Simulation summary

compound & case & functional & remark & result \\
\hline
gas-phase reaction ReCp(CO)2(NCMe) → ReCp(CO)(NCMe) + CO & NCMe: acetonitrile & ωB97M(2)//PBE0-D3(BJ) & not checked against measurements; a ground state's spin is unsure & bond dissociation enthalpy at 298 K 280.6 kJ/mol \\
gas-phase reaction Cu(hfac)(C2Me2) → Cu(hfac) + butyne & C2Me2: 2-butyne, butyne: 2-butyne, hfac: hexafluoroacetylacetonato & CCSD(T)//PBE0-D3(BJ) & - & bond dissociation enthalpy at 298 K 175.1 kJ/mol \\
gas-phase reaction TaF4(OiPr) → TaF4 + OiPr & - & PBE0-D3(BJ) & not checked against measurements & bond dissociation enthalpy at 298 K 436.4 kJ/mol; reaction entropy at 298 K and 1 bar 165 J/(mol K) \\
the gas-phase reaction Li(triaz) → Li + triaz & triaz: 1,3-diisopropyltriazenido & PBE0-D3(BJ) & not checked against measurements & bond dissociation enthalpy at 298 K 342.0 kJ/mol; reaction entropy at 298 K and 1 bar 132 J/(mol K) \\
the gas-phase reaction GeMe3Cl → GeMe3 + Cl & - & CCSD(T)//PBE0-D3(BJ) & - & bond dissociation enthalpy at 298 K 433.8 kJ/mol \\
gas-phase reaction AuMe3(NCMe) → AuMe3 + MeCN & NCMe: acetonitrile & CCSD(T)//PBE0-D3(BJ) & - & bond dissociation enthalpy at 298 K 80.8 kJ/mol \\
the gas-phase reaction Rh(EtCp)(CO)2 → Rh(CO)2 + EtCp & - & ωB97M(2)//PBE0-D3(BJ) & not checked against measurements; far from the other functionals & bond dissociation enthalpy at 298 K 410.3 kJ/mol \\
the gas-phase reaction Sn(CF3)Cl3 → Sn(CF3)Cl2 + Cl & - & ωB97M-V//PBE0-D3(BJ) & - & bond dissociation enthalpy at 298 K 355.9 kJ/mol; Gibbs energy of reaction at 298 K and 1 bar 312 kJ/mol; Gibbs energy of reaction at 500 K and 1 bar 281 kJ/mol; Gibbs energy of reaction at 700 K and 1 bar 251 kJ/mol \\